Simulation summary

Compound & Space group & System & Method & Remark & Result \\
\hline
ZB gallium monoarsenide & - & point defect Cu_i, N_defect = 1e20 cm^-3, charge state +1, free-carrier scattering omitted & PBEsol (partly with r²SCAN force constants) + T-matrix and Boltzmann transport & the same calculation in r2SCAN missed its lab check on dopants that give free carriers; the defect's scattering is probably a little low; rough, as an atom is too loosely held to be harmonic; rough, as it relaxed to another structure than r2SCAN's; that move may be an artifact of one k-point & phonon thermal conductivity at 300 K including only the defect's force-constant perturbation and not its mass 20.7 W m⁻¹ K⁻¹ \\
a-HfO2 & - & reaction Hf-O + HF → Hf-F + H-O of one molecule with one Hf-O bond, attack at the Hf of one HfO7 unit, on a typical 2.25 Å bond whose leaving O is shared by 4 Hf at 94°, 102° and 125° to it & r²SCAN on r²SCAN+rVV10 geometries & the same calculation in r2SCAN+rVV10 missed its lab check on reaction energies; a learned potential made the glass; other bonds change too; the search is unsure in glasses with a metal; the molecule splits at another bond first & energy of the product minus that of the free molecule plus the empty glass -0.20 eV \\
(Nd + Ta)-doped rutile TiO2 (8-f.u. cell, Ti sites substituted with 1 Nd and 1 Ta) & - & configuration: lowest energy found, geometry: stress-free, space group: P1, axes: ideal rutile with a ≤ b, single domain, 0 K, fixed strain & r²SCAN+rVV10 with its own Born charges and ε∞ & this method missed its lab check; functionals give different forms of the rutile cell; functionals disagree over twofold along one direction; the cell is polar, so this may be a frozen ferroelectric's response; undoped rutile TiO2 comes out much too soft & static ε_r (E ∥ a) 53.5; static dielectric constant along b 69.5; static ε_r along c 80.8 \\
one Nb atom on free-standing monolayer 1H-MoS2 with two neighbouring empty S columns & - & - & RPBE on r²SCAN+rVV10 geometries & not checked against measurements; a trap on the path costs more to leave; leaving the opening costs more & E_b for penetration through the sheet, from the landing site 2.25 eV \\
gaseous GePhCl3⁻ & - & doublet, anion of: trichloro(phenyl)germane & ωB97X-D3(BJ) & - & least positive Hirshfeld spin population of any chlorine atom 0.06; maximum Hirshfeld atomic spin population for Cl 0.20 \\
wurtzite Al0.75Sc0.25N doped with 8.33% Y on the cation sites & - & (0001) film under +1% biaxial strain, one quasirandom Al32Sc12Y4N48 supercell, lowest of the unconstrained polarization-reversal paths found, 48 f.u. reversed & HSE06 on r²SCAN+rVV10 geometries & - & theoretical band gap E_g (at the transition state) 3.87 eV \\
near-interface Al_Ga with added H in a-SiO2/a-InGaZnO4 (model 2) & - & a-InGaZnO4 side of interface 1, d = 4.1 Å & HSE06 & one site in one model; not checked against measurements & E_b (positive if bound) vs. interstitial H 5.0 Å into amorphous InGaZnO4, E_F at the valence band maximum of amorphous InGaZnO4 0.20 eV; binding energy (positive if bound) relative to interstitial H 5.0 Å into the amorphous InGaZnO4, Fermi level at mid-gap of amorphous InGaZnO4 0.20 eV; H binding energy relative to interstitial H 5.0 Å into a-InGaZnO4, positive if bound, E_F at the CBM of a-InGaZnO4 0.20 eV \\
NH2/H-terminated AlN(10-10) (one NH2 on each surface Al, one H on each surface N) & - & band of the twist of NH2 bonded to Al and Hf (mixed with the wag of NH2 bonded to Al and Hf; one mode per cell) at the reacting site after the step N-H* + Hf(NMe2)4 → N-Hf(NMe2)3* + HNMe2, slab model with a cell area of 0.9 nm² & PBEsol & not checked against measurements; the product may have lower forms & surface-normal component of the infrared intensity per cell 17 km/mol \\
wurtzite CoO(0001) with 5.7 bridging OH per nm² (a model of cobalt's native oxide) & - & reaction O-H* + MoOF4 → O-MoF4(OH)*, 1.40 nm² cell & optB88-vdW//r²SCAN+rVV10 & r2SCAN+rVV10 missed its lab check on barriers; a higher saddle may lie on the way; other bonds change too; this method nearly closes the oxide's gap & transition-state level, with the zero of energy at the separated reactants -1.54 eV \\
a-InGaZnO4 surface, OH coverage 6.9 nm⁻² & - & reaction O-H* + O-Ta(NMe2)4* → (O)2Ta(NMe2)3* + HNMe2 (later ligand exchange; following O-H* + Ta(NMe2)5 → O-Ta(NMe2)4* + HNMe2; the grafted Ta is bonded to two O of the surface), 1.16 nm² simulation cell & rev-vdW-DF2//r²SCAN+rVV10 & r2SCAN+rVV10 missed its lab check on barriers; a higher saddle may lie on the way; one patch of a glass that a learned potential made & barrier height 0.96 eV; reverse activation barrier measured from the adsorbed final state 0.37 eV; maximum uphill energy along the full pathway through desorption, from any state to any later one 1.45 eV \\
non-crystalline In–Ga–Zn oxide with [In]:[Ga]:[Zn] = 3:1:2 & - & Zn atom (bonded to 5 O at 1.96 to 2.32 Å), defect-free, melt-quenched sample 7 & r²SCAN with semicore states & such values missed their lab check; a learned potential made the glass & ⁶⁷Zn quadrupole coupling constant (C_Q) -17.5 MHz \\
hydroxylated α-cristobalite SiO2(101) (single silanols, 4.9 OH/nm²) & - & C atom (in C2H6GaO; bonded to 3 H and C) of the adsorbed product of the step O-GaEt2* + H2O → O-GaEt(OH)* + C2H6 (earlier: GaEt3 binds at O-H and loses Et as C2H6), surface coverage 0.61 nm⁻² & r²SCAN+rVV10 & the product may have lower forms & interatomic distance between bonded C and H atoms 1.09 Å; bonded C–C distance 1.53 Å; z coordinate relative to the highest non-hydrogen atom of the slab without adsorbate 1.7 Å \\
the CsCl-type NiAl(110) / 4 atomic planes of Mo2N (fcc metal with ordered N in half of its octahedral holes)(001) / CsCl-type NiAl(110) junction & - & listed from the bottom up, matched at 3:2:3 surface cells, strained by up to 3.2%, each crystal's close-packed rows turned from the last one's by 11° then 11° & r2SCAN & this method missed its lab check; an idealized interface & W_adh of the upper NiAl on Mo2N 2.32 J/m2 \\
coincidence interface of C54 TiSi2(001) with two sheets of graphene & - & matched at 1:4 surface cells, rotated by 0.1°, graphene strained by -2.8% and -3.4%, with a the shortest axis and c the longest & r²SCAN+rVV10 & not checked against measurements; an idealized interface; the partner is strained, as a thick film wouldn't be; a lower structure may exist & work of separation on the TiSi2 side of the interface, with the TiSi2 interfacial layer left behind 3.76 J/m2 \\
the reaction CH2C(O)CCHCHC* → CHC(O)CCHCHC* + H* on Rh(211) & - & - & RPBE//rev-vdW-DF2 & - & transition-state energy relative to the adsorbed reactant 0.95 eV \\
P substituting for Sc at the Σ11 (113)[1-10] symmetric tilt grain boundary in L12 Al3Sc & - & 0.9 solute atoms per nm² & r2SCAN & - & nearest-neighbor P-Al distance (shortest) 2.36 Å; nearest-neighbor P-Sc distance (shortest) 2.68 Å; QTAIM (Bader) atomic charge of the P solute -2.44 e; segregation-induced normal expansion of the grain boundary, relative to the undecorated boundary -0.05 Å \\
β-Si3N4(0001) slab carrying 6.0 OH and 6.0 NH surface groups per nm² & - & reaction N-H* + Hf(OiPr)4 → N-Hf(OiPr)3* + iPrOH (Hf(OiPr)4 = tetraisopropoxohafnium), 1.50 nm² supercell, gas pressure 10 Pa & transition-state theory on rev-vdW-DF2//r²SCAN+rVV10 & this method missed its lab check on sticking probabilities; a lower path may exist; the slab has a lower form; with estimated vibrations & log10(k/s⁻¹) from the adsorbed state at 250 °C 1.7 \\
elementary step MoO2Br2* + SiI3* → MoO2Br* + SiBrI3* on Si-terminated tetragonal MoSi2(112) & - & - & rev-vdW-DF2 & this method missed its lab check; further bonds break past the saddle; the top lies below the separated reactants or products & activation energy relative to the separately adsorbed reactants 0.47 eV \\
HfO2:Ba (Pca2₁, 3.12% cation-site substitution, 1.56% of O sites vacant for charge balance) & - & film orientation (001), biaxial strain +1%, one Hf31BaO63 SQS, switching path: uniform, polar ↔ spacer layer swap & HSE06 on r²SCAN+rVV10 geometries & not checked against measurements; may be too low, as this method's own top may lie elsewhere & activation barrier for ferroelectric switching 25.5 meV per formula unit \\
TaBr5/TaSi2(10-12) (Si-terminated) & - & - & rev-vdW-DF2 & some starts fell apart, so it may be short-lived & zero-point energy change on adsorption (ΔZPE) 0.02 eV; Bader net charge Q_ads -1.09 e; ΔΦ_ads at an area of 1.53 nm² per adsorbate 0.42 eV; largest harmonic frequency of the adsorbed species 192 cm^-1 \\
TiO2 (structure type: anatase) & - & orthorhombic Imma film, (100) orientation, biaxial strain of -3% & PBEsol & not checked against measurements; its symmetry isn't settled; a negative frequency is imaginary & lowest non-acoustic phonon frequency at the gamma point (24-atom cell, LO-TO splitting omitted) -13 cm^-1; Gamma-point frequency of the top optical branch (24-atom cell, nonanalytic term omitted) 852 cm^-1 \\
bare TiN(111), ending in Ti & - & - & RPBE ΔSCF on r²SCAN+rVV10 geometries & its lab check passed, but had no case like this; its calibration, in a metal, may not carry over & titanium 2p3/2 photoemission binding energy E_b of the bulk interior line, on a Fermi-referenced scale anchored to one measured line 454.75 eV \\
Ca3AuN & Pm-3m & r2SCAN structure & PBEsol & - & ballistic conductance per unit area across the (001) plane 0.295 ×10¹⁵ S/m²; ballistic conductance per unit area across the (110) plane 0.348 ×10¹⁵ S/m²; ballistic conductance per unit area across the (111) plane 0.371 ×10¹⁵ S/m² \\
O_i in a-Ga-Zn-O (Ga:Zn = 5:1) & - & at a site where it rests at charge 0 as a peroxide ion, with O bonded to Ga at 1.90 Å, and O bonded to Ga at 1.92 Å, Ga at 2.01 Å & HISS & a learned potential made the glass; not checked against measurements, and a related check on crystals missed; a single hole may be bound too weakly; one site in one model & (0/1-) acceptor level below the conduction band 1.47 eV; (1-/2-) double acceptor level below the conduction band 2.57 eV; (0/1-) acceptor level above the valence band 2.83 eV; (1-/2-) double acceptor level above the valence band 1.73 eV \\
dissociation of adsorbed Mo(C6H6)2 into adsorbed Mo(C6H6) and C6H6 on the Si-terminated Mo3Si(110) surface & - & - & RPBE//rev-vdW-DF2 & the path may rise further; only an estimate, as no saddle converged & transition-state energy relative to the adsorbed reactant 2.04 eV; E_TS relative to the gas-phase reactant 2.01 eV \\
YAl3N4 & No. 8 & point defect Ni_Y, alloy with ordered site occupancies & HSE06 & - & d_NN(Ni–N) at q = 0 1.88 Å; off-center distance of the Ni dopant, charge state 0 0.03 Å; d_NN(Ni–N) at q = -1 1.99 Å; off-center distance of the Ni dopant, charge state -1 0.05 Å \\
hydroxylated bixbyite In2O3(111) (3.4 bridging OH per nm²) with adsorbed CF2 & - & not dissociated, surface concentration 0.56E14 cm-2 & RPBE-D3//r²SCAN+rVV10 & not checked against measurements; electrons probably enter the slab's conduction band, so it's sensitive to the cell and method; a lower structure may have been missed; a bond of the surface opens & adsorbate binding energy E_b (more negative = stronger binding) -2.18 eV \\
indium monophosphide & No. 216 & fully relaxed (111)[11-2] shear deformation & r2SCAN & - & length of the most stretched In–P bond at 0% shear strain 2.558 Å; length of the most stretched In–P bond at 1.4% shear strain 2.558 Å; length of the most stretched In–P bond at 3.5% shear strain 2.558 Å; length of the most stretched In–P bond at 7% shear strain 2.561 Å; length of the most stretched In–P bond at 10.5% shear strain 2.565 Å; length of the most stretched In–P bond at 14% shear strain 2.571 Å \\
S_Ni substitutional defect at the NiAl(110)/Ru(0001) coincidence-lattice interface & - & interfacial solute density of one atom per 0.93 nm², 8:15 surface cells in coincidence at 30°, ruthenium layer strained by -0.2% and -2.2% & PBEsol & not checked against measurements; an idealized interface, with no sites tried inside the Ru; the solute relaxes over 1 Å off that site & segregation energy at the most stable site, relative to a substitutional site in bulk NiAl (negative = favorable segregation) -1.86 eV \\
gaseous SnI4 & - & name: tin tetraiodide & B2GP-PLYP-D3(BJ)//ωB97X-D3(BJ) & not checked against measurements & ionisation energy (vertical) 9.58 eV; adiabatic ionization energy 9.06 eV; adiabatic electron affinity E_ea 2.78 eV \\
slab model of the monoclinic Hf0.5Zr0.5O2 (111) surface (P21/c, free-standing, 3 cation layers) & - & layered Hf/Zr ordering, 4 adsorbed H2O per face, 49 Å² surface cell & r²SCAN+rVV10 & this method missed its lab check & surface energy per unit area (mean of both faces, relative to the crystal and free H2O at 0 K) -0.17 J/m2; binding energy per adsorbed H2O relative to the pristine film (negative for favorable binding) -1.367 eV \\
indium monoantimonide-I & - & point defect As_In & r²SCAN+rVV10 & - & Q_Bader(As), q = +2 -0.29 e; Q_Bader(As), q = +1 -0.20 e; Q_Bader(As), q = 0 -0.13 e \\